Formula & Case & Method & Remark & Cu Bader charge (ground state) [e] & Final-state partial charge on Cu from Bader analysis, including the charge of the core hole [e] \\
\hline
clean Cu(110) & surface Cu atom (bonded to 7 Cu, and to C of the adsorbate; 0.1 Å above the adsorbate-free surface's top heavy atom; Cu-Cu 2.48 to 2.53 Å, Cu-adsorbate C 1.82 Å) beside the adsorbed product of the step CoCp(CO)2 → Co(C5H5)(CO)* + CO*, surface coverage 0.93 nm⁻² & r²SCAN on r²SCAN+rVV10 geometries & the product may have lower forms & 0.16 & 0.58 \\